- O-modified H:Si0.5Ge0.5(100)-(2×1) (6.5 O adsorbed per nm², initially one H per dimer atom), 1.23 nm² slab cell: r2SCAN+rVV10 (remark: a rebuilt layer, which a real surface needn't reach; from a provisional projection; one random arrangement of the alloy) mean O-Si ICOHP (added O bonded to 2 Si) -8.41 eV, mean O-Si bond order ICOBI (added O bonded to 2 Si) 0.75
- originally pristine, bare β-phase Si3N4(10-10) surface with 3 O in place of 2 N at each of 1.5 locations per square nanometer, 1.32 nm² slab cell: r2SCAN+rVV10 (remark: a rebuilt layer, which a real surface needn't reach; from a provisional projection) mean O-Si ICOHP (added O bonded to 2 Si) -8.38 eV, mean O-Si bond order ICOBI (added O bonded to 2 Si) 0.74